crystal & symmetry & method & remark & formation energy [eV atom⁻¹] & observed \\
\hline
Ta$_4$CoP & I422 & optB88-vdW & - & -0.53 & - \\
AgCuGa$_2$TeS$_3$ & Cm & GGA-PBEsol & - & -0.44 & - \\
RbGeP & R3m & LDA & - & -0.34 & - \\
Na$_4$Br$_3$I & Pm-3m & vdW-DF-cx & - & -1.83 & - \\
LaYBi2 & R-3m & rev-vdW-DF2 & doubtful: it includes the strain energy of another functional's geometry & -1.03 & - \\
Cu$_2$InAlSeS$_3$ & P1 & GAM & - & -0.37 & - \\
ScZnAsO & R-3m & GGA-PBEsol & - & -1.68 & - \\
Y2SbTe & R-3m & LDA & - & -1.41 & - \\
Ti4Ni4In2SbAs & I-4 & PET-OMat-S+D3(BJ) (machine-learned potential) & - & -0.49 & - \\
LuRuSn & P4/nmm & PBEsol+SOC & doubtful: it includes the strain energy of another functional's geometry & -0.52 & - \\
HfTa$_2$Ge$_2$Si$_4$ & C222 & r2SCAN+SOC & - & -0.39 & - \\
ZnAg & P-3m1 & PET-OMat-S (machine-learned potential) & - & -0.03 & ZnAg (phase not stated): formation enthalpy -14.2 kJ/mol (298 K) \\
AlScN$_2$ & C2/m & SevenNet-0 (machine-learned potential) & - & -1.50 & - \\
NbV$_2$Ga$_3$ & C2/m & GGA-PBEsol & - & -0.24 & - \\
HgGaAlS$_3$Se & P1 & SevenNet-l3i5+D3(BJ) (machine-learned potential) & - & -0.73 & - \\
WGe$_2$ & I4/mmm & HSE & doubtful: it includes the strain energy of another functional's geometry & 0.06 & - \\
half-Heusler TiIrAs & - & RPA@r2SCAN & - & -0.85 & - \\
AgCuN$_2$ & C2/m & r²SCAN & - & 1.17 & - \\
AlN & R3m & PBEsol+D3(BJ) & doubtful: it includes the strain energy of another functional's geometry & -1.54 & AlN (P63mc): formation enthalpy -76.5 kcal/mol (298 K) \\
RbTlSiSe$_3$ & P1 & MACE-MPA-0 (machine-learned potential) & - & -0.75 & - \\
Mg$_2$NiPd$_3$Al$_2$ & I4mm & HSE & - & -0.84 & - \\
MgPbF$_6$ & Fm-3m & HSE & - & -2.63 & - \\
Cu6GaGe & P-6m2 & r²SCAN & - & -0.04 & - \\
NbMnGa & I4mm & RPA@r2SCAN & doubtful: it includes the strain energy of another functional's geometry & -0.15 & - \\
TaNb$_2$S$_2$Se$_4$ & P3m1 & r²SCAN & doubtful: it includes the strain energy of another functional's geometry & -1.00 & - \\
Y$_3$Te$_2$Se & P-3m1 & MS1 & - & -1.53 & - \\
Cd3SeSTe & C2221 & r2SCAN+D4 & - & -0.69 & - \\
Mo$_2$Co$_3$Ni & P-6m2 & MACE-MPA-0 (machine-learned potential) & - & 0.19 & - \\
Al3BAs3Sb & P3m1 & r2SCAN+SOC & - & -0.16 & - \\
Cd3S2Te & Cmc21 & r²SCAN & - & -0.72 & - \\
TaPdCu$_4$ & F-43m & LDA & - & -0.12 & - \\
Sn$_2$Ge$_3$C & Imm2 & LDA & - & 0.45 & - \\